Relaxed structures from a DFT study of an In vacancy near the interface of Al2O3 on As-terminated In0.5Ga0.5As(001)

They can include metastable forms and reference structures, such as a clean host or a free molecule. Learned potentials proposed many of the starting structures, and made any amorphous part.

A periodic cell (Al116As112Ga48H8In47O162, charge -2, net moment 1 μB), relaxed in HSE06:
493
Lattice="11.849 11.7451 0 -11.849 11.7451 0 -0.5169 -0.4714 31.2563" pbc="T T T"
As 4.153 4.717 0.197
As -10.922 12.531 0.237
As 0.933 12.476 0.226
As -3.898 13.8 0.24
As 7.932 13.86 0.224
As 4.145 16.465 0.197
As -3.738 7.746 0.277
As -3.708 19.501 0.279
As -1.216 4.798 0.408
H 5.243 5.764 0.377
As -1.158 16.627 0.41
H 5.254 17.489 0.377
As 0.657 6.46 0.514
As 0.677 18.327 0.542
As 3.475 9.355 0.632
As -8.417 9.453 0.718
As -2.238 9.684 0.651
As 9.609 9.72 0.667
In -6.082 8.72 1.591
In 5.803 8.741 1.57
Ga 2.668 11.475 1.613
Ga -9.174 11.626 1.63
In -0.029 14.516 1.553
In -0.2 2.691 1.685
In -6.102 14.712 1.688
In 5.737 14.671 1.662
Ga -3.308 11.742 1.759
Ga 8.599 11.81 1.843
Ga 2.62 5.676 1.924
Ga -2.858 5.91 1.86
In -0.147 8.58 1.889
Ga 2.629 17.476 1.896
Ga -2.816 17.71 1.88
In -0.162 20.452 1.994
As 4.131 13.049 3.012
As -7.696 13.113 3.044
As -4.451 4.373 3.105
As -1.745 13.143 3.105
As -4.437 16.169 3.112
As 4.191 7.184 3.166
As -4.583 10.166 3.211
As 7.288 10.155 3.206
As 4.202 18.921 3.193
As 1.426 4.059 3.293
As 1.401 10.116 3.293
As 10.229 12.9 3.299
As 1.434 15.861 3.29
As -10.401 10.241 3.37
As -1.7 7.255 3.51
As -1.709 19.05 3.55
Ga 8.768 14.476 4.503
In -6.183 11.657 4.64
In 5.697 11.652 4.627
Ga -3.137 14.582 4.594
In 5.732 5.731 4.689
Ga 2.813 8.621 4.683
In -0.246 11.611 4.654
Ga 2.869 14.464 4.675
In 5.749 17.434 4.676
Ga 2.828 20.401 4.683
In -0.116 5.591 4.76
Ga -3.181 8.727 4.766
Ga -9.059 14.397 4.776
In -0.097 17.415 4.764
Ga 8.739 8.843 4.873
As 10.278 10.422 5.912
As -10.524 12.733 5.855
As -1.793 4.158 6.137
As 4.183 4.206 6.147
As 4.148 10.147 6.129
As 1.433 13.024 6.119
As -4.516 13.103 6.079
As 7.356 13.079 6.07
As -4.535 7.188 6.16
As 1.455 7.152 6.159
As -7.683 10.149 6.158
As -1.792 10.177 6.195
As 4.19 15.948 6.162
As -1.795 15.995 6.155
As -4.535 18.977 6.151
As 1.453 18.958 6.182
In -0.082 2.584 7.414
Ga 8.787 11.553 7.488
In -0.265 20.533 7.483
Ga -3.128 5.693 7.579
Ga 2.803 5.671 7.606
In -0.169 8.637 7.595
In -6.1 8.682 7.623
In 5.736 8.686 7.63
Ga -9.12 11.643 7.554
Ga 2.781 11.571 7.622
Ga -3.166 11.653 7.603
In -6.081 14.524 7.637
In -0.158 14.522 7.578
In 5.797 14.486 7.61
Ga -3.16 17.514 7.61
Ga 2.8 17.459 7.589
As 1.394 4.17 8.987
As -10.429 10.111 9.047
As 7.373 10.166 9.042
As 10.091 13.051 9.006
As -1.765 18.987 9.044
As -4.503 4.259 9.083
As -1.784 7.18 9.07
As 4.14 7.171 9.06
As 1.415 10.104 9.093
As -4.497 10.159 9.083
As -7.691 13.042 9.08
As 4.165 13.046 9.09
As -1.766 13.08 9.064
As -4.505 16.027 9.092
As 1.422 16.003 9.059
As 4.155 18.921 9.062
In -0.176 -0.149 10.489
Ga -3.085 2.779 10.479
Ga 2.787 2.791 10.507
In -0.194 5.64 10.476
Ga 2.781 8.601 10.541
Ga -3.134 8.686 10.546
Ga 8.706 8.697 10.53
In -0.182 11.6 10.531
Ga 2.793 14.541 10.523
Ga -3.114 14.561 10.521
In -0.213 17.468 10.5
In 5.722 17.462 10.545
Ga 2.765 20.373 10.51
In 5.712 5.728 10.558
In -6.09 11.602 10.572
In 5.791 11.587 10.554
As -1.754 4.193 12.024
As 4.131 4.238 12.044
As 1.366 7.121 11.975
As -4.537 7.206 11.995
As -7.662 10.05 11.977
As 4.2 10.053 11.974
As -1.756 10.155 12.037
As 10.096 10.163 12.021
As -10.46 13.106 11.971
As -4.476 13.129 12.008
As 1.392 13.114 11.984
As 7.385 13.126 11.994
As -1.751 15.969 12.031
As 4.141 15.986 12.049
As 1.378 18.901 11.99
As -4.537 18.962 11.995
Ga -9.05 11.587 13.297
Ga 2.808 11.582 13.299
Ga -3.178 5.691 13.386
Ga -3.186 17.451 13.396
Ga 2.684 5.658 13.484
In -0.172 8.626 13.469
Ga -3.081 11.713 13.477
Ga 8.774 11.708 13.467
In -6.052 14.572 13.526
In 5.81 14.564 13.518
Ga 2.683 17.411 13.48
In -0.178 20.395 13.473
In -0.153 2.775 13.574
In -6.093 8.635 13.561
In 5.76 8.635 13.569
In -0.159 14.536 13.578
As -10.417 10.234 14.81
As 1.433 10.223 14.8
As -7.699 12.992 14.793
As 4.156 12.993 14.79
As -1.866 7.131 14.855
As 4.02 7.123 14.929
As -4.439 10.252 14.882
As 7.414 10.257 14.884
As -1.865 18.886 14.857
As 4.022 18.87 14.929
As -4.533 4.4 15.038
As -4.536 16.149 15.042
As -1.705 1.332 15.132
As 1.391 4.228 15.137
As -1.705 13.082 15.131
As 1.394 15.979 15.137
Ga -3.057 8.766 16.295
Ga 8.793 8.771 16.299
Ga -8.994 8.86 16.279
Ga 2.855 8.857 16.279
Ga -3.141 2.921 16.449
In -6.215 11.534 16.357
In 5.637 11.535 16.359
Ga -9.059 14.262 16.419
Ga 2.792 14.263 16.416
In -0.318 5.779 16.468
Ga -3.143 14.67 16.452
In -0.318 17.529 16.467
In 5.524 5.717 16.558
In -11.924 11.507 16.595
In -0.074 11.502 16.585
In 5.526 17.461 16.552
As -5.267 7.97 17.51
As 0.741 7.979 17.488
As 6.581 7.972 17.511
As 0.743 19.725 17.491
H -3.413 12.072 17.735
H 8.435 12.074 17.74
As -9.722 12.312 17.789
As 2.125 12.308 17.78
As -4.524 13.106 17.756
As 7.325 13.108 17.76
As -7.275 15.261 17.768
As 4.573 15.265 17.765
As -1.202 9.464 17.901
As -7.154 9.593 17.864
As 4.693 9.595 17.864
As -1.199 21.21 17.908
As -1.857 4.515 18.249
As -1.856 16.262 18.249
H 1.054 7.68 18.94
H 1.058 19.423 18.942
Al 3.011 3.96 19.444
Al 3.011 15.706 19.443
O -2.242 11.516 19.748
O 9.608 11.514 19.75
O 1.412 4.671 19.76
O -4.965 5.908 19.835
O 1.412 16.419 19.761
O -4.963 17.653 19.835
Al -0.166 3.758 19.867
Al -4.93 7.851 19.905
Al 6.919 7.851 19.905
Al -0.165 15.504 19.867
O -0.005 1.97 19.97
Al -3.208 5.72 19.976
O -0.004 13.716 19.968
Al -3.208 17.465 19.979
Al -10.283 12.802 20.079
Al 1.567 12.801 20.072
O -4.903 9.621 20.195
O 6.947 9.622 20.195
Al -4.379 13.492 20.181
Al 7.467 13.493 20.185
O -7.325 12.107 20.321
O 4.524 12.107 20.324
O -3.071 7.495 20.401
O -3.071 19.239 20.405
Al -1.447 1.061 20.509
O -2.718 2.342 20.531
Al -3.515 10.68 20.514
Al 8.335 10.68 20.518
Al -1.446 12.807 20.506
O -2.717 14.088 20.529
O 3.826 5.173 20.564
Al -6.222 10.827 20.617
Al 5.629 10.828 20.619
O 2.748 14.246 20.644
O 3.825 16.92 20.565
O -9.101 14.25 20.659
O -5.74 14.542 20.711
O 6.103 14.541 20.716
Al -7.343 13.722 20.752
Al 4.5 13.72 20.758
Al -6.37 5.757 20.88
Al 5.48 5.756 20.879
O -4.723 11.918 20.942
O 7.128 11.918 20.945
Al 2.137 5.847 21.048
Al 2.136 17.594 21.048
O -6.393 7.522 21.094
O 5.455 7.521 21.09
O -10.724 11.633 21.285
O 1.119 11.629 21.277
O 2.638 7.528 21.408
O 2.639 19.274 21.413
O -0.698 3.874 21.595
O -3.101 4.967 21.606
O 0.399 6.39 21.607
O -0.698 15.62 21.595
O -3.102 16.713 21.61
O 0.398 18.141 21.607
Al -2.016 8.257 21.666
Al -2.011 20.002 21.667
O -0.313 8.889 21.849
O -2.715 9.888 21.88
O 9.134 9.886 21.882
O -0.31 20.64 21.851
Al -2.508 3.332 22.023
Al -7.702 8.327 22.018
Al 4.147 8.328 22.011
O -7.112 10.045 22.017
O 4.74 10.045 22.017
Al -2.51 15.077 22.021
O -1.348 0.751 22.287
O -1.351 12.499 22.286
O -5.603 5.134 22.405
Al 1.084 7.858 22.386
Al -11.209 10.411 22.374
Al 0.638 10.405 22.366
O -5.604 16.877 22.405
Al 1.086 19.609 22.387
O 2.001 4.769 22.504
O -7.427 14.407 22.494
O 4.413 14.413 22.495
Al -5.664 15.075 22.462
Al 6.182 15.077 22.465
O 1.994 16.518 22.504
Al 0.201 4.986 22.635
Al 0.195 16.739 22.634
Al 2.722 3.2 22.729
O -4.047 14.304 22.658
O 7.801 14.309 22.658
Al 2.718 14.955 22.748
Al -3.923 5.895 22.923
Al -3.923 17.645 22.926
O -2.595 7.18 22.989
O -9.921 9.411 23.032
O 1.926 9.406 23.026
O -2.577 18.921 22.991
Al -2.12 10.862 23.225
Al 9.729 10.856 23.231
Al -0.426 1.854 23.334
O 1.246 2.439 23.299
Al -0.43 13.602 23.332
O 1.243 14.183 23.302
Al -7.058 10.984 23.582
Al 4.796 10.989 23.582
O -1.736 3.009 23.677
O -7.748 7.734 23.725
O 4.105 7.729 23.715
O 5.893 12.508 23.75
O -1.738 14.758 23.676
O -0.448 10.731 23.821
O -5.956 12.495 23.756
O -0.447 22.479 23.828
O -3.384 11.774 24.02
O 8.467 11.774 24.022
Al -4.38 13.236 24.026
Al 7.475 13.236 24.022
O 1.241 7.306 24.082
O -8.309 12.264 24.12
O 3.543 12.267 24.117
O 1.236 19.06 24.085
O 7.085 7.053 24.235
O -0.398 5.177 24.319
O -4.773 7.034 24.263
O -5.729 14.899 24.313
O 6.112 14.916 24.313
O -0.401 16.928 24.319
O -3.527 4.858 24.383
O -5.725 10.009 24.374
O 6.129 10.023 24.376
Al -7.211 13.689 24.44
Al 4.637 13.698 24.438
O -3.531 16.606 24.39
O -2.814 9.439 24.521
O 9.041 9.444 24.52
O 3.23 3.297 24.608
Al -3.054 7.717 24.632
Al -9.276 8.582 24.568
Al 2.58 8.577 24.558
O 3.22 15.049 24.611
Al -3.048 19.467 24.628
Al -6.473 7.189 24.805
Al 5.387 7.181 24.784
O 3.765 9.974 24.845
Al -1.884 4.295 24.907
O -8.087 9.976 24.851
Al -1.884 16.043 24.905
O -0.005 1.396 24.998
Al -4.145 10.452 24.958
Al 7.709 10.455 24.966
O -0.016 13.139 24.998
Al -5.177 4.658 25.096
Al -5.171 16.378 25.105
Al 1.54 2.391 25.203
Al 1.53 14.135 25.209
O 5.109 5.476 25.258
Al 0.821 6.099 25.318
O 5.092 17.229 25.266
Al 0.81 17.859 25.32
Al -11.977 11.467 25.407
Al -0.126 11.461 25.399
Al -8.827 11.452 25.677
Al 3.027 11.454 25.67
Al 3.594 4.612 25.806
O -3.955 13.414 25.814
O 7.893 13.425 25.807
Al 3.581 16.363 25.812
O 2.477 5.903 25.934
O -10.492 10.742 25.938
O 1.36 10.741 25.931
O 2.46 17.649 25.941
O -2.267 6.983 25.956
Al 5.318 9.845 25.995
Al -6.534 9.85 25.995
O -2.275 18.735 25.962
O 0.995 3.683 26.232
O 0.979 15.42 26.239
O -6.538 8.098 26.334
O 5.325 8.086 26.31
O 2.232 8.437 26.311
O -9.381 13.05 26.279
O 2.464 13.049 26.278
O -6.907 13.719 26.261
O 4.933 13.74 26.256
O 2.227 20.186 26.325
O -1.99 15.199 26.449
O -1.989 3.459 26.456
O -1.52 11.798 26.483
O 10.327 11.809 26.489
Al -2.339 1.679 26.622
O -4.743 10.247 26.592
O 7.11 10.238 26.597
Al -2.33 13.415 26.612
O 6.817 15.866 26.742
Al -5.297 14.082 26.77
Al 6.548 14.104 26.752
O -5.031 15.844 26.752
O 0.302 6.719 26.896
O -7.439 11.102 26.886
O 4.423 11.118 26.867
O 0.291 18.478 26.893
Al -1.259 7.55 27.251
O -0.7 9.252 27.263
Al 1.142 9.554 27.339
Al -1.268 19.301 27.261
O -0.708 21.005 27.275
O 3.514 3.856 27.446
Al 1.134 21.306 27.352
Al 2.146 6.982 27.474
Al -8.353 13.782 27.543
Al 3.492 13.787 27.54
O 3.486 15.605 27.451
Al 2.125 18.729 27.488
Al 1.108 3.662 27.971
Al 5.206 7.614 28.048
Al -1.217 10.825 27.989
Al 10.626 10.836 27.998
Al 1.106 15.409 27.976
Al -6.67 7.625 28.073
O 3.835 6.522 28.242
Al -2.162 3.715 28.328
Al -5.1 4.869 28.341
Al -4.154 10.01 28.254
Al 7.695 10.013 28.264
Al -2.158 15.452 28.312
O 3.814 18.271 28.251
O -2.48 1.943 28.384
O -5.276 6.601 28.437
O 6.59 6.585 28.431
O -3.43 8.461 28.367
O 8.418 8.461 28.376
O -11.382 11.138 28.373
O 0.471 11.125 28.368
O -2.476 13.679 28.374
O -4.954 13.757 28.428
O 6.892 13.765 28.403
Al -5.089 16.598 28.351
O 1.857 2.136 28.608
Al 4.754 11.232 28.635
O 1.85 13.875 28.611
O -0.492 4.105 28.673
O -3.392 4.932 28.748
O 1.683 5.294 28.694
O 1.786 8.45 28.65
O -2.801 11.115 28.704
O 9.042 11.125 28.709
Al -7.108 11.207 28.655
O -0.496 15.837 28.685
O 1.664 17.043 28.706
O 1.769 20.201 28.669
O -1.498 6.755 28.838
O -7.177 9.153 28.826
O 4.706 9.157 28.765
O -3.386 16.655 28.762
O -1.503 18.491 28.842
O -7.394 13.077 28.898
O 4.456 13.09 28.891
Al 3.617 4.888 28.974
O -5.307 11.152 29.005
O 6.544 11.166 29.003
Al 3.605 16.636 28.98
Al -3.406 6.866 29.115
Al -3.401 18.611 29.126
O -8.881 11.046 29.195
O 2.983 11.042 29.169
Al -3.858 12.542 29.21
Al 7.976 12.552 29.214
O -6.42 15.836 29.205
O 5.416 15.851 29.188
Al 1.556 12.203 29.35
Al -0.087 5.721 29.369
Al -10.304 12.216 29.366
Al -0.109 17.451 29.41
Al -8.827 9.293 29.627
Al 3.07 9.281 29.58
Al -6.182 14.096 29.705
Al 5.678 14.114 29.692
H -2.346 9.431 30.475
H -2.281 21.159 30.503

A periodic cell (Al116As112Ga48H8In47O162, charge -3), relaxed in HSE06:
493
Lattice="11.849 11.7451 0 -11.849 11.7451 0 -0.5169 -0.4714 31.2563" pbc="T T T"
As 4.149 4.686 0.197
As -10.936 12.464 0.23
As 0.933 12.475 0.227
As 7.933 13.851 0.231
As 4.141 16.451 0.189
As -3.726 7.739 0.266
As -3.911 13.796 0.25
As -3.709 19.495 0.277
As -1.215 4.759 0.413
H 5.252 5.716 0.393
As -1.181 16.597 0.4
H 5.253 17.471 0.375
As 0.65 6.436 0.522
As 0.657 18.3 0.536
As -8.445 9.299 0.641
As 3.476 9.351 0.634
As -2.234 9.677 0.652
As 9.636 9.69 0.686
In -6.102 8.711 1.545
In 5.805 8.728 1.572
Ga 2.664 11.469 1.617
In -0.04 14.509 1.561
In -0.184 2.635 1.676
Ga -9.357 11.35 1.734
In -6.151 14.639 1.73
In 5.736 14.66 1.662
Ga -2.86 5.893 1.849
Ga -3.324 11.729 1.765
Ga 2.617 5.65 1.924
In -0.154 8.562 1.894
Ga 8.622 11.77 1.853
Ga 2.625 17.481 1.885
Ga -2.833 17.686 1.873
In -0.089 20.445 2.019
As -7.788 13.026 3.012
As 4.123 13.044 3.015
As -4.47 4.379 3.108
As -1.758 13.132 3.107
As -4.466 16.141 3.103
As 4.185 7.169 3.164
As 7.281 10.142 3.216
As -4.618 10.156 3.198
As 4.176 18.946 3.181
As 1.417 4.037 3.292
As 1.394 10.106 3.293
As 10.22 12.892 3.32
As 1.423 15.865 3.288
As -1.715 7.242 3.509
As -1.721 19.039 3.523
As 1.183 22.083 3.578
Ga 8.754 14.479 4.5
In 5.692 11.647 4.627
In -6.229 11.655 4.628
Ga -3.158 14.573 4.594
Ga 2.726 20.467 4.589
In 5.728 5.716 4.69
Ga 2.807 8.609 4.68
In -0.259 11.601 4.652
Ga 2.852 14.465 4.67
In 5.709 17.452 4.662
In -0.127 5.575 4.752
Ga -3.208 8.722 4.75
Ga -9.067 14.364 4.771
In -0.116 17.421 4.764
Ga 8.749 8.832 4.869
As 10.262 10.434 5.924
As -10.566 12.767 5.9
As -1.81 4.161 6.145
As 4.168 4.196 6.143
As -7.73 10.141 6.138
As 4.139 10.14 6.129
As 1.42 13.018 6.118
As -4.539 13.086 6.071
As 7.344 13.078 6.074
As -4.539 18.971 6.149
As 1.442 7.142 6.155
As -4.561 7.19 6.156
As -1.812 10.166 6.188
As 4.172 15.948 6.16
As -1.81 15.987 6.152
As 1.449 18.962 6.164
In -0.089 2.618 7.449
Ga 8.766 11.545 7.497
Ga -9.136 11.649 7.548
In -0.267 20.527 7.466
Ga -3.149 5.699 7.571
Ga 2.795 5.665 7.604
In -0.184 8.63 7.585
In -6.138 8.693 7.601
In 5.732 8.68 7.627
Ga -3.185 11.646 7.595
Ga 2.769 11.566 7.619
In -6.093 14.517 7.63
In -0.173 14.517 7.573
In 5.781 14.487 7.603
Ga -3.169 17.508 7.609
Ga 2.775 17.462 7.576
As 1.387 4.193 9.015
As -10.443 10.11 9.047
As 10.072 13.057 9.012
As -1.775 18.989 9.041
As -4.518 4.26 9.083
As -1.801 7.181 9.07
As 4.131 7.17 9.06
As 1.401 10.098 9.09
As -4.52 10.153 9.075
As 7.353 10.163 9.055
As -7.704 13.044 9.085
As 4.151 13.045 9.089
As -1.782 13.073 9.06
As -4.516 16.02 9.092
As 1.407 15.999 9.057
As 4.136 18.92 9.057
Ga -3.101 2.78 10.481
Ga 2.779 2.793 10.512
In -0.211 5.655 10.488
Ga 2.769 8.6 10.539
Ga -3.153 8.687 10.54
Ga 8.695 8.693 10.53
In -0.196 11.596 10.526
In 11.658 11.597 10.483
Ga 2.777 14.539 10.52
Ga -3.126 14.556 10.519
In -0.227 17.467 10.494
In 5.705 17.464 10.537
Ga 2.75 20.373 10.504
In 5.702 5.724 10.555
In -6.102 11.603 10.567
In 5.772 11.588 10.557
As -1.768 4.195 12.029
As 1.356 7.128 11.987
As -4.551 7.205 11.994
As -7.674 10.05 11.976
As 4.184 10.052 11.979
As -1.77 10.154 12.036
As 10.084 10.163 12.021
As -10.472 13.104 11.972
As -4.485 13.126 12.011
As 1.379 13.109 11.984
As 7.371 13.126 11.999
As -1.762 15.966 12.03
As 4.128 15.985 12.048
As 1.366 18.898 11.99
As -4.548 18.957 11.997
As 4.123 4.24 12.052
Ga -9.06 11.586 13.296
Ga 2.794 11.582 13.302
Ga -3.19 5.693 13.387
Ga -3.195 17.448 13.396
Ga 2.674 5.66 13.487
In -0.184 8.632 13.474
Ga -3.091 11.713 13.477
Ga 8.763 11.707 13.465
In -6.06 14.572 13.527
In 5.796 14.565 13.517
Ga 2.672 17.411 13.479
In -0.188 20.394 13.47
In -0.162 2.776 13.572
In -6.105 8.636 13.557
In 5.749 8.634 13.566
In -0.169 14.535 13.577
As -10.426 10.232 14.811
As 1.422 10.226 14.809
As -7.707 12.991 14.794
As 4.145 12.992 14.793
As -1.877 7.133 14.858
As 4.01 7.125 14.935
As -4.449 10.251 14.884
As 7.404 10.255 14.885
As -1.874 18.885 14.858
As 4.012 18.869 14.93
As -4.542 4.4 15.04
As -4.543 16.148 15.046
As -1.713 1.331 15.132
As 1.382 4.226 15.14
As -1.713 13.081 15.135
As 1.385 15.976 15.138
Ga -3.067 8.766 16.297
Ga 8.785 8.77 16.3
Ga -9.003 8.859 16.28
Ga 2.846 8.858 16.286
Ga -3.148 2.919 16.447
In -6.223 11.534 16.359
In 5.629 11.534 16.359
Ga -9.065 14.261 16.421
Ga 2.784 14.262 16.418
In -0.326 5.781 16.467
Ga -3.149 14.668 16.453
In -0.326 17.529 16.466
In 5.518 5.718 16.558
In -11.933 11.505 16.596
In -0.084 11.504 16.593
In 5.519 17.461 16.552
As -5.275 7.97 17.512
As 0.73 7.98 17.494
As 6.574 7.972 17.514
As 0.733 19.726 17.493
H -3.419 12.071 17.738
H 8.429 12.072 17.739
As -9.729 12.31 17.789
As 2.118 12.309 17.786
As -4.529 13.106 17.761
As 7.32 13.107 17.762
As -7.279 15.262 17.768
As 4.57 15.263 17.765
As -1.213 9.464 17.906
As -7.162 9.594 17.868
As 4.688 9.596 17.871
As -1.21 21.21 17.91
As -1.859 4.516 18.253
As -1.858 16.262 18.254
H 1.041 7.678 18.946
H 1.046 19.422 18.945
Al 3.011 3.961 19.446
Al 3.012 15.705 19.444
O 1.413 4.675 19.763
O -4.962 5.91 19.835
O -2.239 11.522 19.751
O 9.609 11.522 19.752
O 1.414 16.419 19.761
O -4.962 17.653 19.837
Al -0.165 3.763 19.87
Al -4.928 7.853 19.905
Al 6.92 7.852 19.907
Al -0.164 15.507 19.87
O -0.004 1.976 19.972
Al -3.206 5.721 19.98
O -0.003 13.72 19.974
Al -3.207 17.465 19.983
Al -10.282 12.807 20.078
Al 1.567 12.804 20.077
O -4.899 9.624 20.193
O 6.95 9.623 20.196
Al -4.377 13.494 20.185
Al 7.472 13.494 20.186
O -7.32 12.111 20.322
O 4.525 12.108 20.326
O -3.07 7.497 20.404
O -3.07 19.24 20.406
Al -1.443 1.066 20.512
O -2.715 2.346 20.534
Al -3.511 10.683 20.516
Al 8.338 10.682 20.517
Al -1.444 12.811 20.512
O -2.715 14.092 20.535
O 3.828 5.176 20.566
Al -6.218 10.831 20.616
Al 5.63 10.829 20.618
O 2.75 14.249 20.649
O 3.828 16.921 20.564
O -9.099 14.25 20.654
O -5.737 14.544 20.716
O 6.108 14.542 20.715
Al -7.342 13.726 20.755
Al 4.504 13.723 20.758
Al -6.367 5.759 20.88
Al 5.482 5.757 20.882
O -4.719 11.919 20.945
O 7.129 11.919 20.945
Al 2.139 17.595 21.047
Al 2.14 5.849 21.051
O -6.391 7.524 21.091
O 5.458 7.523 21.092
O -10.726 11.637 21.284
O 1.122 11.632 21.282
O 2.641 7.53 21.409
O 2.642 19.277 21.403
O -0.696 3.878 21.599
O -3.099 4.97 21.61
O 0.402 6.392 21.61
O -0.697 15.625 21.598
O -3.101 16.715 21.615
O 0.401 18.142 21.602
Al -2.011 8.259 21.667
Al -2.01 20.004 21.667
O -0.309 8.892 21.848
O -0.309 20.643 21.846
O -2.711 9.891 21.881
O 9.137 9.889 21.881
Al -2.506 3.335 22.027
Al -7.701 8.332 22.011
Al 4.149 8.329 22.014
O -7.107 10.048 22.015
O 4.743 10.046 22.018
Al -2.508 15.08 22.028
O -1.346 0.756 22.29
O -1.347 12.502 22.291
O -5.601 5.135 22.405
Al 1.088 7.862 22.387
Al -11.209 10.414 22.373
Al 0.641 10.408 22.371
O -5.603 16.878 22.407
Al 1.089 19.613 22.378
O 2.004 4.774 22.507
O -7.427 14.413 22.494
O 4.418 14.415 22.494
Al -5.662 15.077 22.466
Al 6.186 15.078 22.464
O 1.999 16.521 22.504
Al 0.204 4.99 22.641
Al 0.2 16.742 22.636
Al 2.726 3.207 22.745
O -4.044 14.307 22.664
O 7.805 14.309 22.659
Al 2.722 14.957 22.745
Al -3.92 5.899 22.927
Al -3.923 17.646 22.931
O -2.583 7.181 22.989
O -9.916 9.414 23.02
O 1.93 9.409 23.027
O -2.577 18.924 22.991
Al -2.119 10.862 23.231
Al 9.73 10.856 23.234
Al -0.424 1.857 23.338
O 1.247 2.446 23.303
Al -0.425 13.605 23.337
O 1.246 14.189 23.301
Al -7.052 10.988 23.582
Al 4.8 10.989 23.584
O -1.733 3.013 23.682
O -7.744 7.733 23.713
O 4.107 7.729 23.716
O 5.896 12.507 23.748
O -1.733 14.761 23.683
O -0.446 10.729 23.825
O -5.953 12.501 23.756
O -0.446 22.478 23.827
O -3.38 11.779 24.025
O 8.468 11.777 24.022
Al -4.378 13.241 24.034
Al 7.475 13.239 24.026
O 1.243 7.31 24.082
O -8.305 12.268 24.118
O 3.546 12.267 24.118
O 1.239 19.063 24.072
O -4.766 7.045 24.246
O 7.086 7.056 24.235
O -0.395 5.18 24.324
O -5.727 14.902 24.315
O 6.118 14.911 24.311
O -0.399 16.932 24.32
O -3.526 4.861 24.388
O -5.719 10.016 24.372
O 6.133 10.024 24.378
Al -7.207 13.691 24.448
Al 4.64 13.696 24.44
O -3.53 16.607 24.395
O -2.809 9.445 24.518
O 9.043 9.447 24.518
O 3.233 3.3 24.613
Al -3.048 7.722 24.63
Al -9.271 8.585 24.557
Al 2.583 8.579 24.561
O 3.226 15.047 24.61
Al -3.045 19.47 24.629
Al -6.467 7.186 24.789
Al 5.389 7.18 24.787
O -8.081 9.977 24.843
O 3.769 9.975 24.846
Al -1.881 4.296 24.916
Al -1.88 16.046 24.915
O 0 1.392 24.998
Al -4.141 10.456 24.962
Al 7.712 10.457 24.969
O -0.002 13.134 24.995
Al -5.172 4.648 25.1
Al -5.169 16.376 25.114
Al 1.54 2.389 25.21
Al 1.538 14.133 25.209
O 5.111 5.476 25.262
Al 0.821 6.109 25.321
O 5.1 17.226 25.258
Al 0.813 17.871 25.313
Al -11.975 11.464 25.41
Al -0.123 11.46 25.404
Al -8.821 11.453 25.674
Al 3.032 11.453 25.673
Al 3.595 4.612 25.816
O -3.957 13.415 25.824
O 7.896 13.423 25.81
Al 3.586 16.363 25.81
O 2.475 5.901 25.935
O -10.484 10.739 25.923
O 1.366 10.74 25.93
O 2.462 17.647 25.929
O -2.263 6.988 25.953
Al -6.53 9.847 25.994
Al 5.324 9.845 25.998
O -2.269 18.735 25.956
O 0.996 3.676 26.24
O 0.984 15.414 26.238
O -6.529 8.092 26.314
O 5.326 8.086 26.311
O 2.237 8.436 26.314
O -9.376 13.049 26.28
O 2.471 13.048 26.28
O -6.905 13.726 26.265
O 4.94 13.737 26.256
O 2.233 20.183 26.308
O -1.987 3.457 26.462
O -1.515 11.805 26.487
O 10.331 11.81 26.492
O -1.988 15.201 26.458
Al -2.337 1.678 26.631
O -4.736 10.239 26.593
O 7.115 10.235 26.598
Al -2.333 13.419 26.625
O 6.82 15.859 26.745
Al -5.297 14.083 26.786
Al 6.552 14.096 26.762
O -5.03 15.844 26.759
O 0.301 6.729 26.894
O -7.428 11.111 26.874
O 4.428 11.118 26.869
O 0.293 18.484 26.884
Al -1.263 7.556 27.256
O -0.697 9.258 27.262
Al 1.146 9.555 27.341
Al -1.268 19.305 27.261
O -0.704 21.009 27.268
Al 1.141 21.305 27.341
O 3.493 15.605 27.448
O 3.511 3.855 27.453
Al 2.144 6.98 27.481
Al 3.498 13.787 27.544
Al 2.131 18.728 27.48
Al -8.355 13.78 27.552
Al 1.114 3.658 27.979
Al -1.212 10.83 27.993
Al 10.639 10.838 28.007
Al 1.115 15.412 27.974
Al -6.656 7.621 28.054
Al 5.205 7.613 28.05
O 3.836 6.52 28.243
O 3.827 18.268 28.233
Al -2.155 3.709 28.345
Al -5.091 4.869 28.342
Al -4.144 10.006 28.256
Al 7.706 10.008 28.265
Al -2.151 15.453 28.332
O -2.474 1.939 28.39
O -5.262 6.602 28.423
O 6.591 6.589 28.427
O -3.408 8.459 28.358
O 8.434 8.456 28.363
O -11.363 11.135 28.357
O 0.478 11.13 28.366
O -2.472 13.68 28.386
O -4.949 13.763 28.443
O 6.898 13.757 28.41
Al -5.086 16.602 28.357
O 1.863 2.13 28.616
Al -7.097 11.209 28.646
Al 4.76 11.23 28.639
O 1.858 13.876 28.612
O 1.781 20.199 28.645
O -0.485 4.1 28.679
O -3.384 4.931 28.748
O 1.682 5.299 28.694
O 1.788 8.452 28.652
O -2.796 11.116 28.706
O 9.048 11.122 28.708
O -0.485 15.84 28.684
O 1.673 17.05 28.692
O -1.489 6.753 28.84
O -7.152 9.159 28.782
O 4.706 9.156 28.765
O -3.382 16.661 28.762
O -1.494 18.489 28.839
O -7.385 13.078 28.897
O 4.465 13.09 28.891
Al 3.621 4.887 28.984
O -5.297 11.154 29.001
O 6.549 11.157 29.004
Al 3.616 16.639 28.979
Al -3.394 6.867 29.12
Al -3.392 18.612 29.13
O -8.863 11.039 29.188
O 2.988 11.043 29.171
Al -3.86 12.539 29.225
Al 7.98 12.545 29.226
O -6.418 15.841 29.208
O 5.425 15.852 29.184
Al -0.085 5.716 29.379
Al -10.293 12.199 29.381
Al 1.561 12.205 29.355
Al -0.095 17.455 29.407
Al -8.799 9.279 29.605
Al 3.072 9.282 29.585
Al -6.184 14.1 29.722
Al 5.685 14.116 29.702
H -2.329 9.431 30.481
H -2.305 21.172 30.511
